Al–N bond breaking in Al(NH$_{2}$)$_{2}$(NH$_{3}$)-NHAl(NH$_{2}$)$_{2}$(NH$_{3}$) (AlN model cluster) by H$_{2}$O$_{2}$(aq) with its O–O bond retained, 3 further explicit waters, etchant at 1 mol/L, a path on which the metal first binds the new group by ωB97M-V/C-PCM//B3LYP-D4 (remark: this method missed its lab check; the metal has fewer neighbors than in many solids, so may react far more easily than its film; the metal may hold too few waters; ωB97M-V's barriers on metals are below measured ones; forms with a further bridge, which can be much lower, were left out) → free energy of activation ΔG$_{act}$ (25 °C, max. rise from reactants or any prior minimum, even off-path) 42.0 kJ/mol, log10(k$_{Eyring}$/s⁻¹) per bond at 25 °C with 1 mol/L etchant 5.4
breaking of the Si-O bond in Si(C(CH$_{3}$)$_{3}$)(OH)$_{2}$-OSiH$_{3}$ by HF and H$_{3}$O⁺ in water (a low-k film or silane monolayer modelled as a cluster), 3 further explicit waters, etchant at 1 mol/L, its parts already together, associative path by ωB97M-V/SMD//B3LYP-D4 (remark: this method missed its lab check) → overall free-energy barrier ΔG‡ (25 °C, largest climb from the reactants or any earlier minimum) 75.6 kJ/mol, decadic logarithm of the Eyring–Polanyi rate per bond in s⁻¹ at 25 °C with the pre-formed etchant complex at 1 mol dm⁻³ -0.4
Si-Si bond of SiH$_{2}$-Si on an edge of an H-terminated ten-atom silicon cluster (a (100) surface model), oxidized by peroxyacetic acid in the presence of HF in water, 3 further explicit waters, etchant at 1 mol/L, its parts already together, an alternative to the lowest path found, one-step oxidation by PBE0-D3(BJ)/SMD//B3LYP-D4 (remark: this method missed its lab check) → overall free-energy barrier ΔG‡ (25 °C, largest climb from the reactants or any earlier minimum) 107.2 kJ/mol
the aqueous cleavage of the Si-C bond of Si(OH)3-CH2F (a cluster model of a low-k film, as made or after a plasma) by acid hydrolysis with H3O⁺, 3 further explicit waters, etchant at 1 mol/L, associative path by PBE0-D3(BJ)/SMD//B3LYP-D4 (remark: this method missed its lab check; probably too high, as the hydronium must stay beside the bond) → overall free-energy barrier ΔG‡ (25 °C, largest climb from the reactants or any earlier minimum) 189.7 kJ/mol, log10(k$_{Eyring}$/s⁻¹) per bond at 25 °C with 1 mol/L etchant -20.4
the aqueous cleavage of the Si-O bond of Si(OH)3-OC(O)CH3 (a cluster model of deposited SiO2) by acid hydrolysis with H3O⁺, 3 further explicit waters, etchant at 1 mol/L, associative path by PBE0-D3(BJ)/SMD//B3LYP-D4 (remark: this method missed its lab check; probably too high, as the hydronium must stay beside the bond) → overall free-energy barrier ΔG‡ (25 °C, largest climb from the reactants or any earlier minimum) 60.3 kJ/mol, log10(k$_{Eyring}$/s⁻¹) per bond at 25 °C with 1 mol/L etchant 2.2
aqueous oxidation of the Ge-Si bond of Ge(OH)2-Si on an edge of a ten-atom cage cut from silicon and capped with H, as on a (100) face, with Si elsewhere (a cluster model of SiGe) by HO2⁻, 3 further explicit waters, etchant at 1 mol/L, multistep oxidation by ωB97M-V/SMD//B3LYP-D4 (remark: this method missed its lab check; ωB97M-V's barriers for Ge and SiGe are far above those from measured etch rates) → overall free-energy barrier ΔG‡ (25 °C, largest climb from the reactants or any earlier minimum) 32.3 kJ/mol, log10(k$_{Eyring}$/s⁻¹) per bond at 25 °C with 1 mol/L etchant 7.1
wet-etch step in which HF in water breaks the In-As bond of the InAs cluster model In(OH)$_{2}$(H$_{2}$O)-AsH$_{2}$, no further explicit waters, etchant at 1 mol/L, a second alternative to the lowest path found, a path on which the metal first binds the new group by r2SCAN-D4/SMD//B3LYP-D4 (remark: this method missed its lab check; the metal has fewer neighbors than in many solids, so may react far more easily than its film; the metal may hold too few waters; ωB97M-V's barriers on metals are below measured ones) → overall free-energy barrier ΔG‡ (25 °C, largest climb from the reactants or any earlier minimum) 120.5 kJ/mol
aqueous hydrolysis of the silicon–nitrogen bond by H2O in silicon nitride modeled as the Si(NH$_{2}$)$_{2}$(OH)-NHSiH$_{3}$ cluster, 4 further explicit waters, in pure water, an alternative to the lowest path found, associative path by PBE0-D3(BJ)/SMD//B3LYP-D4 (remark: this method missed its lab check; ωB97M-V's Si-N barriers are far below those from measured etch rates) → overall free-energy barrier ΔG‡ (25 °C, largest climb from the reactants or any earlier minimum) 50.0 kJ/mol
hydrolytic Si–N scission mediated by aqueous NH₃ in a Si(OH)₃-NHSi(OH)₃ cluster representing silicon nitride, 1 M etchant, 3 more waters treated explicitly, associative channel, distinct from the lowest-lying path found by PBE0-D3(BJ)/SMD//B3LYP-D4 (remark: this method missed its lab check; ωB97M-V's Si-N barriers are far below those from measured etch rates) → overall free-energy barrier ΔG‡ (25 °C, largest climb from the reactants or any earlier minimum) 59.3 kJ/mol
wet-etch step in which H$_{3}$PO$_{4}$ in water breaks the Al-As bond of the AlAs cluster model Al(OH)$_{2}$(H$_{2}$O)-AsH$_{2}$, 3 further explicit waters, etchant at 1 mol/L, a path on which the metal first binds the new group by LC-ωPBE-D3(BJ)/SMD//B3LYP-D4 (remark: this method missed its lab check; the metal has fewer neighbors than in many solids, so may react far more easily than its film; the metal may hold too few waters; ωB97M-V's barriers on metals are below measured ones) → overall free-energy barrier ΔG‡ (25 °C, largest climb from the reactants or any earlier minimum) 44.5 kJ/mol, log10(k$_{Eyring}$/s⁻¹) per bond at 25 °C with 1 mol/L etchant 5.0
aqueous Al–As oxidation reaction between H$_{2}$O$_{2}$ and the Al(OH)$_{2}$(H$_{2}$O)–AsH$_{2}$ molecular cluster model of AlAs, 3 further explicit waters, etchant at 1 mol/L, multistep oxidation by ωB97M-V/C-PCM//B3LYP-D4 (remark: this method missed its lab check; the metal has fewer neighbors than in many solids, so may react far more easily than its film; the metal may hold too few waters; ωB97M-V's barriers on metals are below measured ones) → overall free-energy barrier ΔG‡ (25 °C, largest climb from the reactants or any earlier minimum) 61.8 kJ/mol, log10(k$_{Eyring}$/s⁻¹) per bond at 25 °C with 1 mol/L etchant 2.0
hydrolytic Si–N scission mediated by aqueous H₃PO₄ in a Si(NH₂)₃-NHSi(OH)₃ cluster representing silicon nitride, 1 M etchant, 3 more waters treated explicitly, associative channel, distinct from the lowest-lying path found by r2SCAN-D4/SMD//B3LYP-D4 (remark: this method missed its lab check; ωB97M-V's Si-N barriers are far below those from measured etch rates) → overall free-energy barrier ΔG‡ (25 °C, largest climb from the reactants or any earlier minimum) 88.8 kJ/mol
SiF₃-NHSi(OH)₃ + H₃PO₄ reaction in water (Si–N bond breaking, silicon nitride cluster model), 1 M etchant, 3 more waters treated explicitly, associative channel, distinct from the lowest-lying path found by r2SCAN-D4/SMD//B3LYP-D4 (remark: this method missed its lab check; rough, as a constrained structure stands in for a saddle; the vibrations don't confirm a saddle; ωB97M-V's Si-N barriers are far below those from measured etch rates) → overall free-energy barrier ΔG‡ (25 °C, largest climb from the reactants or any earlier minimum) 38.3 kJ/mol
aqueous cleavage of the Si-O bond of Si(OH)-O at a corner of the cube Si8O12, whose other corners bear H (a cluster model of SiO2) by acid hydrolysis with H3O⁺, 3 further explicit waters, etchant at 1 mol/L, associative path by r2SCAN-D4/SMD//B3LYP-D4 (remark: this method missed its lab check; probably too high, as the hydronium must stay beside the bond) → overall free-energy barrier ΔG‡ (25 °C, largest climb from the reactants or any earlier minimum) 99.1 kJ/mol, log10(k$_{Eyring}$/s⁻¹) per bond at 25 °C with 1 mol/L etchant -4.6
Si–Si bond oxidation by ClO⁻ in water at a Si(OH)$_{2}$-Si edge site of the H-capped Si10 cage cluster modeling Si(100), 3 further explicit waters, etchant at 1 mol/L, one-step oxidation by LC-ωPBE-D3(BJ)/SMD//B3LYP-D4 (remark: this method missed its lab check; only the oxidant's O transfer was searched, and its Cl transfer may be much faster) → overall free-energy barrier ΔG‡ (25 °C, largest climb from the reactants or any earlier minimum) 43.9 kJ/mol, log10(k$_{Eyring}$/s⁻¹) per bond at 25 °C with 1 mol/L etchant 5.1
the aqueous cleavage of the Zn-O bond of Zn(OH)(H2O)2-OZn(OH)(H2O)2 (a cluster model of an oxide of In, Ga, Zn or Sn, such as IGZO or ITO) by HF, 3 further explicit waters, etchant at 1 mol/L, an alternative to the lowest path found, a path on which the metal first binds the new group by LC-ωPBE-D3(BJ)/SMD//B3LYP-D4 (remark: this method missed its lab check; the metal has fewer neighbors than in many solids, so may react far more easily than its film; the metal may hold too few waters; ωB97M-V's barriers on metals are below measured ones; forms with a further bridge, which can be much lower, were left out) → overall free-energy barrier ΔG‡ (25 °C, largest climb from the reactants or any earlier minimum) 30.2 kJ/mol